Q: What does LAK give for trigonal ordered HfSe1.5S0.5 (space group P-3m1)?
A: The reciprocal of the direction-averaged inverse hole effective mass is 0.482 m_0.

Q: What does MACE-MPA-0+D3(BJ) (machine-learned potential) give for HfZrCl8 (space group P2)?
A: The G_H is 7.35 GPa, the Hill Young's modulus E_H is 18.67 GPa, the maximum zone-centre vibrational frequency of the computational cell is 388.2 cm^-1, the ΔE_mix vs. P-1 HfCl4 and P-1 ZrCl4 is -1.254 meV per atom and the VRH Poisson's ratio is 0.271.

Q: What does DFT (PBEsol) give for the (1 0 0) surface plane of tetragonal ordered Ga0.2Al0.8As (space group I-4) (13.5-Å-thick slab)?
A: The electron affinity is 4.39 eV.

Task: estimate the PET-MAD-S 1.6 (machine-learned potential) result for orthorhombic ordered Zr0.5Ti0.5Sn (space group Pmn21).
Answer: enthalpy of formation -0.35 eV per atom

Q: What does DFT (PBEsol) give for the (11-20) surface plane of rhombohedral ordered CdS0.5Se0.5 (space group R3m) (8.6-Å-thick slab) (remark: doubtful: it includes the strain energy of another functional's geometry)?
A: The surface energy is 0.36 J/m2.

Task: estimate the DFT (PBEsol) result for Ti2MnCo (space group Fm-3m).
Answer: lattice constant a 5.852 angstrom

Q: What does DFT (PBEsol) give for the (1 1 0) surface plane of indium antimonide (6.9-Å-thick slab)?
A: The mean NN distance is 2.821 angstrom, the separation of the film's two opposite outermost atomic planes is 5.161 angstrom and the minimum nearest-neighbour distance is 2.810 angstrom.

Q: What does DFT (PBE) give for rhombohedral InGaAsSb (space group R3m)?
A: The lattice constant a is 4.384 angstrom, the lattice constant c is 21.46 angstrom, the crystal density is 5.315 g/cm^3, the mean NN distance is 2.589 angstrom and the minimum nearest-neighbour distance is 2.492 angstrom.

Q: What does PET-OMAD-S (machine-learned potential) give for InGaSb2 (space group P3m1)?
A: The elastic stiffness c44 is 18.55 GPa, the VRH Poisson's ratio is 0.293, the Vickers hardness (empirical model) is 3.163 GPa, the polycrystalline longitudinal sound velocity is 3.566 km s⁻¹, the transverse sound velocity v_t of the polycrystalline aggregate is 1.928 km s⁻¹ and the Debye characteristic temperature from elastic data is 202.8 K.

Q: What does DFT (PBEsol) give for the (11-20) surface of LaLuCO (space group R3m) (5.3 Å film)?
A: The electron affinity is 2.48 eV.

Task: estimate the DFT (PBEsol) result for the (1 0 0) surface plane of tetragonal ordered Mg0.8Cd0.2S (space group I-4m2) (4.0-Å-thick slab).
Answer: mean NN distance 2.372 angstrom, separation of the film's two opposite outermost atomic planes 3.283 angstrom and minimum nearest-neighbour distance 2.358 angstrom

Task: estimate the PET-MAD-S 1.6 (machine-learned potential) result for the (11-20) surface of SnGe4SeTe4 (space group R3m) (8.4 Å film).
Answer: surface energy 0.28 J/m2

Task: estimate the MACE-MPA-0 (machine-learned potential) result for a Pd substitutional on Ni in Heusler MnNi2Sb (1/16 substitution).
Answer: ΔE_sub -0.22 eV

Task: estimate the PBE+D3(BJ) result for monoclinic ordered Sn0.75Ge0.25Se2 (space group C2/m).
Answer: lattice constant a 24.76 angstrom, unit-cell edge length b 3.788 angstrom and lattice constant c 6.561 angstrom

Task: estimate the DFT (PBEsol) result for a neutral Mo vacancy in HfMoN2 (space group P-6m2) (36-atom cell).
Answer: average outward movement of the atoms coordinating the defect site 0.115 angstrom and largest displacement of a host atom 0.144 angstrom

Task: estimate the DFT (PBEsol) result for an atomically thin sheet of 3R-tantalum diselenide (4-layer slab).
Answer: density of states within about 0.2 eV of the Fermi energy 0.784 states/eV per atom

Q: What does DFT (PBE) give for a Ge substitutional on Ga in rhombohedral BaCu2Ga (space group R-3m) (25% Ge doping)?
A: The density of states within about 0.4 eV of the Fermi energy is 0.498 states/eV per atom.

Q: What does revPBE give for the (10-10) surface plane of ε-tantalum nitride (space group P-62m) (16.3-Å-thick slab)?
A: The density of states within about 0.2 eV of the Fermi energy is 0.227 states/eV per atom.

Task: estimate the r2SCAN meta-GGA result for a neutral vacancy on the Ag sublattice in cubic NaAg2 (space group Fd-3m) (24-atom supercell, Ag-rich conditions).
Answer: formation energy E_f 0.78 eV

Q: What does MACE-MPA-0+D3(BJ) (machine-learned potential) give for the (1 0 0) surface plane of orthorhombic In3PAsSb (space group Imm2) (6.5-Å-thick slab)?
A: The surface energy is 0.65 J/m2.

Q: What does optB88-vdW give for a neutral C interstitial in fluorite-type LuH2 (space group Fm-3m) (24-atom cell)?
A: The density of states within about 0.4 eV of the Fermi energy is 0.130 states/eV per atom.

Task: estimate the PET-OMAD-S (machine-learned potential) result for the (10-10) surface plane of hexagonal CaCdPb (space group P-62m) (13.3-Å-thick slab).
Answer: surface energy 0.72 J/m2

Q: What does PET-OMat-S (machine-learned potential) give for a neutral H interstitial in rutile GeO2 (space group P42/mnm) (24-atom cell, Ge-rich)?
A: The formation energy E_f is 0.90 eV.

Task: estimate the SevenNet-l3i5 (machine-learned potential) result for a neutral interstitial O atom in willemite-II silicon nitride (space group I-43d) (56-atom supercell, N-rich conditions).
Answer: formation energy E_f 2.27 eV